[DFT-r2SCAN] P segregant at the Σ11 (113)[1-10] STGB in fcc Cu, one solute atom per 0.85 nm² (remark: this method missed its lab check): segregation energy from a substitutional site in bulk Cu (negative if bound) (most stable site) = -0.25 eV
[DFT-r2SCAN] Cl at the coincidence boundary between Cu (111) and Ru (0001), substituting on the most open Cu site, one solute atom per 0.72 nm², matched at 13:12 surface cells, rotated by 16.1°, Ru strained by -2.7% and -2.7% (remark: not checked against measurements; an idealized interface, with no sites tried inside the Ru): segregation energy from a substitutional site in bulk Cu (negative if bound) = -0.47 eV
[DFT-r2SCAN] cobalt at the coincidence-lattice interface of copper (111) with the (0001) face of β-phase Si3N4, one solute atom per 0.50 nm², matched at 9:1 surface cells, rotated by 0°, Si3N4 strained by -0.3% and -0.3% (remark: not checked against measurements; an idealized interface, with no sites tried inside the Si3N4): segregation energy from a substitutional site in bulk Cu (negative if bound) (most stable site) = -0.25 eV
[DFT-r2SCAN] Pt at the coincidence interface of Cu(111) with N-terminated TiN(111), substituting on the most open Cu site, one solute atom per 0.66 nm², matched at 4:3 surface cells, rotated by 30°, TiN strained by -2.4% and -2.4% (remark: not checked against measurements; an idealized interface, with no sites tried inside the TiN): segregation energy from a substitutional site in bulk Cu (negative if bound) = 0.01 eV
[DFT-r2SCAN] Ta at the coincidence interface of Cu(111) with Ta-terminated WC-type TaN(0001), one solute atom per 0.66 nm², matched at 4:3 surface cells, rotated by 30°, TaN strained by -0.6% and -0.6% (remark: not checked against measurements; an idealized interface, with no sites tried inside the TaN): segregation energy from a substitutional site in bulk Cu (negative if bound) (most stable site) = -0.66 eV
[DFT-r2SCAN] Mn at the coincidence interface of Cu(111) with Al-terminated wurtzite AlN(0001), substituting on the most open Cu site, one solute atom per 0.72 nm², matched at 13:9 surface cells, rotated by 13.9°, AlN strained by -2.2% and -2.2% (remark: not checked against measurements; an idealized interface, with no sites tried inside the AlN): segregation energy from a substitutional site in bulk Cu (negative if bound) = 0.06 eV
[DFT-r2SCAN] interfacial Sn in the coincidence cell of Cu(111) on Ta-terminated trigonal Ta2N(0001), substituting on the most open Cu site, one solute atom per 0.72 nm², matched at 13:9 surface cells, rotated by 13.9°, Ta2N strained by -1.2% and -1.2% (remark: not checked against measurements; an idealized interface, with no sites tried inside the Ta2N): segregation energy from a substitutional site in bulk Cu (negative if bound) = -0.03 eV
[DFT-r2SCAN] Co at the coincidence interface of Cu(111) with C-terminated 3C-SiC(-1-1-1), substituting on the most open Cu site, one solute atom per 0.72 nm², matched at 13:9 surface cells, rotated by 13.9°, SiC strained by -1.4% and -1.4% (remark: not checked against measurements; an idealized interface, with no sites tried inside the SiC): segregation energy from a substitutional site in bulk Cu (negative if bound) = 0.03 eV